According to LDA, trigonal CsScMnBr6 (P312) has a theoretical largest energy gap near the Fermi level of 2.172 eV and a theoretical electronic gap between occupied and empty levels of 2.172 eV.

At the WC level, rhombohedral B4PAs2Sb (R3m) shows a theoretical largest energy gap near the Fermi level of 0.495 eV and a theoretical electronic gap between occupied and empty levels of 0.495 eV.

According to rVV10, a sheet of rhombohedral SiBiTe3 (R-3) (1-layer) has an electron effective mass m* of 0.12 mₑ.

At the optPBE-vdW level, Ge substituting for Te (next to 1 Ti and 2 Zr) in ZrTiTe4 (P2/m) (1 in 16) (remark: doubtful: it includes the strain energy of another functional's geometry) shows a ΔE_sub of 2.0 eV.